Calculated properties

When an In atom (bonded to 5 O and 1 H; to 5 O without the defect; 2.07 Å from the defect) at an O vacancy holding two H (charge 0; as two H on metals; the missing O was bonded to 3 In and 1 Zn; nearest metals Zn at 1.9 Å, In at 2.1 Å, In at 2.2 Å, In at 2.8 Å and In at 3.0 Å) in amorphous In-Zn mixed oxide with a molar In-to-Zn ratio of 1:1 is calculated with DFT (r2SCAN) (remark: not checked against measurements; a learned potential made the glass; with the core hole its sign may differ), the initial-state In 1s binding-energy shift (relative to its element's mean in the defect-free film) is -0.17 eV and the initial-state In 1s binding-energy shift (relative to the same atom without the defect) is -0.03 eV.
When a Cl atom (bonded to Hf; Cl-Hf 2.32 Å) of intact adsorbed HfCl4 on unterminated 4H-SiC(11-20) surface (coverage 0.93 per nm²) is calculated with r²SCAN on r²SCAN+rVV10 geometries, the Bader charge of Cl (ground state) is -0.59 e, the Bader charge of Cl (with the core hole, counting its charge) is 0.08 e and the adsorbate's gain of Bader electrons with the core hole (which overstates the charge transfer) is 0.26.
When the gas-phase dissociation Cu(acac)(NMe3) → Cu(NMe3) + acac (acac: acetylacetonato) is calculated with r²SCAN-D4//ωB97X-D3(BJ) (remark: not checked against measurements), the bond dissociation energy at 0 K is 4.09 eV.
We ran hybrid DFT (HSE06) on an O vacancy holding one H (charge 0; as H on metal; the missing O was bonded to 1 Ga and 2 Zn; nearest metals Zn at 1.2 Å, Ga at 1.7 Å, Zn at 2.5 Å, Zn at 3.3 Å and Ga at 3.4 Å) in amorphous Ga-Zn oxide (Ga:Zn = 1:2) (remark: not checked against measurements; a learned potential made the glass; it may ionize in a larger cell) and found that its energy relative to the mean of the two neighbouring charge states (positive if this form is never stable) is 0.89 eV.
We ran LC-ωPBE-D3(BJ)/SMD//B3LYP-D4 on the aqueous cleavage of the Si-Si bond of Si(OH)3-SiH2PH2 (a cluster model of phosphorus-doped silicon) by water (3 further explicit waters, in pure water, an alternative to the lowest path found, associative path) (remark: this method missed its lab check) and found that its Gibbs energy barrier at 25 °C (largest rise from the reactants or any minimum reached first) is 111.8 kJ/mol.
When the reactant complex of the gas-phase protolysis Co(Me-amd)2 + HCOOH → Co(Me-amd)(HCOO) + HMe-amd (quartet; HMe-amd: N,N'-dimethylacetamidine, Me-amd: N,N'-dimethylacetamidinate) is calculated with PW6B95-D3(BJ)//ωB97X-D3(BJ) (remark: not checked against measurements), the enthalpy at 298 K relative to the separated reactants is -40.7 kJ/mol.
We ran RPBE on rescaled r²SCAN geometries on hexagonal Al3Ir in P63/mmc, No. 194 (remark: not checked against measurements) and found that its bulk ballistic conductance per area at 300 K (along [10-10]) is 0.255 ×10¹⁵ S/m².
We ran harmonic transition-state theory on optB88-vdW//rev-vdW-DF2 on HCOOH* → HCO* + OH* on the Ru(0001) surface with 1.3 (Cp) nm⁻² preadsorbed (1.59 nm² cell) (remark: the same calculation in rev-vdW-DF2 missed its lab check on clean surfaces' barriers) and found that its log10 of the forward rate constant in s⁻¹ (200 °C) is 10.3, its log10 of the forward rate constant in s⁻¹ (300 °C) is 10.6 and its log10 of the forward rate constant in s⁻¹ (400 °C) is 10.9.
When an N atom (in C12H29N3Ta; bonded to C and Ta, and to Ti of the surface) of the adsorbed product of the step Ta(NtBu)(NEt2)3 → Ta(NtBu)(NEt2)2* + NEt2* on bare TiN(100) (coverage 0.86 per nm²) is calculated with r²SCAN on r²SCAN+rVV10 geometries (remark: the product may have lower forms), the Bader charge of N (ground state) is -1.33 e.
We ran DFT (r2SCAN) on Mg diffusing interstitially in cubic HfC in Fm-3m, No. 225 and found that its Bader charge of Mg (in the lowest state) is 1.54 e, its magnetic moment of Mg (in the lowest state) is 0 μB, its relaxation volume (in the lowest state) is 18.1 Å³, its shortest Mg-C distance (in the lowest state) is 2.05 Å and its shortest Mg-Hf distance (in the lowest state) is 2.33 Å.
When the reaction Ru(CO)4* → Ru(CO)3* + CO* on Ru/Si-terminated CsCl-type RuSi(110) precovered with 3.1 N(CH3)2 per nm² (0.97 nm² cell) is calculated with rev-vdW-DF2 (remark: this method missed its lab check on clean surfaces' barriers; the surface itself rearranges; the clean surface's value is doubtful), the energy of the transition state less that on the clean surface, both relative to the gas is 0.50 eV.
We ran optB88-vdW//rev-vdW-DF2 on H2 dissociation (H2* → 2 H*) on Rh(211) with 2.2 preadsorbed Cp ligands per nm² (1.78 nm² cell) (remark: the same calculation in rev-vdW-DF2 missed its lab check on clean surfaces' barriers; the layer rearranges into a higher form than its reference, and a lower one may exist; it may split as it lands) and found that its activation barrier from the adsorbed reactant is 0.37 eV.
When the elementary step *SiH2Cl2 → *SiHCl2 + *H on Si-terminated C54-TiSi2(111) in the presence of 10.3 preadsorbed CH3 per nm² (1.36 nm² cell) is calculated with harmonic transition-state theory on rev-vdW-DF2 (remark: this method missed its lab check on clean surfaces' barriers; the surface itself rearranges; the layer rearranges into a lower form than its reference; an adsorbed state may be short-lived; the layer has a lower arrangement that the search missed; counts from the reactant's rearranged layer; may include a further rebuilding of the surface; the barrier may be too low, as DFT didn't follow the whole path), the log10 of the forward rate constant in s⁻¹ (200 °C) is -5.5, the log10 of the forward rate constant in s⁻¹ (300 °C) is -2.4 and the log10 of the forward rate constant in s⁻¹ (400 °C) is -0.2.
We ran rev-vdW-DF2 on the reaction SiF3N(CH3)2* → N(CH3)2* + SiF3* on Si-terminated ZrSi2(021) (axes c < a < b) (remark: DFT didn't follow the whole path) and found that its N-Si distance in the transition state (breaking bond) is 1.84 Å, its magnitude of the transition state's imaginary frequency (rigid slab) is 90 cm-1, its net Bader charge on the adsorbate in the transition state is -0.31 e and its zero-point correction to the forward barrier is -0.01 eV.
We ran rev-vdW-DF2 on Al(CH2CHCH2)(C2H5) on the Al-terminated (100) surface of NiAl (remark: some starts fell apart, so it may be short-lived) and found that its net Bader charge on the adsorbate is -1.73 e, its work function change on adsorption (one adsorbate per 1.0 nm²) is -0.04 eV and its highest harmonic wavenumber of the adsorbate is 2976 cm-1.
When interstitial Cr in HfZrO4 in P-1 (an ordered alloy) is calculated with r²SCAN with HSE06 band edges (remark: a lower state may be missing; the carriers may be the host's own; a charge may not be stable; a further charge may be stable), the highest stable charge is 5 e.
When Sb(La) in A-type La2O3 (net spin 0 μB at charge +2 and 1 μB at charge +1, in a metastable form at charge +1) is calculated with DD-r²SCAN (remark: one charge is never the lowest (negative U); one vibration describes it poorly; such values missed their lab check), the Huang Rhys factor (charge +2, from the geometry of charge +1) is 63, the effective phonon energy (charge +2, along the +2/+1 configuration coordinate) is 40 meV, the Huang Rhys factor (charge +1, from the geometry of charge +2) is 69, the effective phonon energy (charge +1, along the +2/+1 configuration coordinate) is 22 meV and the emission width at 0 K (electron capture at charge +2) is 0.36 eV.
When a C atom (in C10H28GeO2SbSi2; bonded to 3 H and Si; one of 6 alike) of the adsorbed product of the step O-Ge(OEt)3* + Sb(SiMe3)3 → O-Ge(OEt)2(Sb(SiMe3)2)* + SiMe3(OEt) (earlier: Ge(OEt)4 binds at O-H and loses OEt as EtOH) on hydroxylated α-cristobalite SiO2(101) (single silanols, 4.9 OH/nm²) (coverage 0.61 per nm²) is calculated with PBEsol ΔSCF on r²SCAN+rVV10 geometries (remark: not checked against measurements; the product may have lower forms; less sure, as electrons probably drifted into a level that the hole pulls down), the core-level C 1s binding-energy shift (relative to C bonded to 3 H and Si in gaseous Sb(SiMe3)3) is 0.13 eV.
When an O atom (bonded to 2 In and 2 Zn; 3.91 Å from the defect) at an O vacancy with one H 2.9 Å away (charge -1; as H on metal; the missing O was bonded to 2 In, 1 Ga and 1 Zn; the metals nearest to the vacant site are In at 1.4 Å, Ga at 1.7 Å, In at 2.5 Å, Zn at 2.5 Å and In at 3.6 Å) in amorphous 3:1:1 indium-gallium-zinc oxide is calculated with LAK on r²SCAN geometries (remark: such values missed their lab check; a learned potential made the glass; metals trap two of the electrons, and in HSE06 such forms are almost never as stable as charge +1), the quadrupole coupling C_Q of ¹⁷O is 1.15 MHz.
When Fe on Ga's site next to P on N's site in wurtzite GaN in P63mc (in its lowest form at each charge) is calculated with hybrid DFT (HSE06) (remark: not checked against measurements), the transition level above the valence band top at a hydrostatic volume change of -1.5% (0/-1) is 2.637 eV, the transition level above the valence band top at a hydrostatic volume change of +1.5% (0/-1) is 2.586 eV, the transition level above the valence band top at -2% biaxial strain in the (001) plane (0/-1) is 2.586 eV, the transition level above the valence band top at +2% biaxial strain in the (001) plane (0/-1) is 2.473 eV, the transition level above the valence band top at -1% strain under uniaxial stress along [100] in the most favourable orientation (0/-1) is 2.567 eV and the transition level above the valence band top at +1% strain under uniaxial stress along [100] in the most favourable orientation (0/-1) is 2.570 eV.
When La on Ta's site in Ta5N6 in P63/mcm (the lowest of the inequivalent sites) is calculated with DFT (r2SCAN), the Bader charge of La is 1.70 e, the magnetic moment of La is 0 μB, the relaxation volume is 14.6 Å³ and the shortest La-N distance is 2.33 Å.
When Ti(Hf) in orthorhombic HfO2 in Pca21, No. 29 (charge -1, spin 1/2, about C1 symmetry) is calculated with hybrid DFT (HSE06) (remark: the electron may be partly the host's own), the net spin on all the Hf atoms is 0.02 electrons, the net spin on all the O atoms is 0.07 electrons and the net spin on all the Ti atoms is 0.91 electrons.
We ran ωB97M-V/C-PCM//B3LYP-D4 on the aqueous reaction Si(NH2)2(OH)-N(SiH3)2 + H2PO4⁻ (Si–N scission, SiN_x cluster model) (3 further explicit waters, etchant at 1 mol/L, an alternative to the lowest path found, associative path) (remark: this method missed its lab check; ωB97M-V's Si-N barriers are far below those from measured etch rates) and found that its Gibbs energy barrier at 25 °C (largest rise from the reactants or any minimum reached first) is 53.6 kJ/mol.
We ran DFT (r2SCAN) on a Zn atom (neighbours O at 1.97, 1.99, 2.27 and 2.29 Å; H at 1.64 Å; nearest metal Ga at 2.87 Å; 1.64 Å from the defect) at interstitial H (charge -1; as H on metal; nearest metals Zn at 1.6 Å, Zn at 1.7 Å, In at 2.9 Å, In at 2.9 Å and Zn at 3.0 Å) in amorphous In-Ga-Zn oxide (In:Ga:Zn = 1:1:4) (remark: such values missed their lab check; a learned potential made the glass; usually not the lowest form at this charge; the sign means little, as η is near 1) and found that its quadrupole coupling C_Q of ⁶⁷Zn is -20.9 MHz and its field-gradient asymmetry η is 0.96.
When the reaction Cu(dmap)2* → Cu(dmap)* + dmap* on Al-terminated θ-CuAl2(001) precovered with 5.5 C2H5 per nm² (1.83 nm² cell, dmap: 1-dimethylamino-2-propoxide) is calculated with r²SCAN+rVV10//rev-vdW-DF2 (remark: the same calculation in rev-vdW-DF2 missed its lab check on clean surfaces' barriers; the surface itself rearranges; the layer rearranges into a higher form than its reference, and a lower one may exist; the clean surface was searched harder than the layer; the clean surface's value is doubtful), the energy of the transition state less that on the clean surface, both relative to the gas is 4.23 eV.
We ran rev-vdW-DF2 on Al(CH3)2* on F-precovered Al-terminated γ-TiAl(110) (17.5 F per nm²) (1.37 nm² cell) (remark: the surface itself rearranges; the layer has a lower arrangement that the search missed; the search may have missed a lower arrangement of the layer; may include a further rebuilding of the surface) and found that its Al-C bond length within the adsorbate is 1.94 Å and its C-H bond length within the adsorbate is 1.10 Å.
When the reaction N(g) → N(surface) on initially bare Si(100), with buckled dimers (p(2×2)), after adsorbing 13.5 N per nm² (1.18 nm² cell) is calculated with HSE06//r²SCAN+rVV10 (remark: r2SCAN+rVV10 missed its lab check on metals; a rebuilt layer, which a real surface needn't reach), the mean reaction energy (from zero up to this coverage) is -6.39 eV.
When the sublimation 1/3 Sn3(Me)6S3(s) → SnC2H6S(g) (molecular crystal, space group P21/c, 8 formula units per primitive cell) is calculated with r²SCAN+rVV10//rev-vdW-DF2 (remark: the same calculation in rev-vdW-DF2 missed its lab check on differences between like compounds), the sublimation enthalpy at 298 K is 217.0 kJ/mol.
When Ti at the coincidence interface of Cu(111) with Mo(110) (one solute atom per 1.11 nm², matched at 10:8 surface cells, rotated by 5.3°, Mo strained by 0.3% and -1.7%) is calculated with DFT (PBEsol) (remark: not checked against measurements; an idealized interface, with no sites tried inside the Mo), the segregation energy from a substitutional site in bulk Cu (negative if bound) (most stable site) is -0.49 eV.
When an N vacancy near the interface of Si3N4 on Si(111) (1.2 Å into the amorphous Si3N4 from interface 1, at a site bonded to 3 Si) is calculated with hybrid DFT (HSE06) (remark: one site in one model; this method missed its lab check), the isotropic Si-29 hyperfine coupling of the atom with the most spin (charge state 0) is -678.7 MHz.
When an N atom (bonded to 1 Si at 1.88 Å and 3 Ga at 1.91 to 1.97 Å; bonded to the added Si; 1.5 Å into the GaN from the interface at the Ga face (0001) of GaN) at a Ga dangling bond (backed by three N) with Si in place of the Ga (charge 0; 0.6 Å into the GaN from the interface at the Ga face (0001) of GaN) in a stack of SiO2/GaN (polar faces) is calculated with hybrid DFT (HSE06) (remark: one small model of the interface), the intrinsic-atomic-orbital (IAO) charge of N (ground state) is -0.90 e.
We ran DFT (r2SCAN) on an O atom (bonded to 3 Ga; 3.61 Å from the defect) at an O vacancy holding one H (charge +1; as H on metal; the missing O was bonded to 1 In and 2 Ga; nearest metals Ga at 2.0 Å, In at 2.1 Å, Ga at 3.0 Å, Ga at 3.1 Å and Ga at 3.6 Å) in amorphous In-Ga mixed oxide with a molar In-to-Ga ratio of 1:5 (remark: not checked against measurements; a learned potential made the glass; without the cell's charged background, about 0.2 eV higher per unit of positive charge; with the core hole its sign may differ) and found that its initial-state O 1s binding-energy shift (relative to its element's mean in the defect-free film) is 0.28 eV and its initial-state O 1s binding-energy shift (relative to the same atom without the defect) is -0.03 eV.